First-principles data

[HSE06] BaAl2Fe2O7 (space group No. 176), at a pressure of 4.5 GPa: compression modulus = 172 GPa
[MACE-MPA-0 (machine-learned potential)] FeCu3C6N6 (space group No. 162): compression modulus = 52 GPa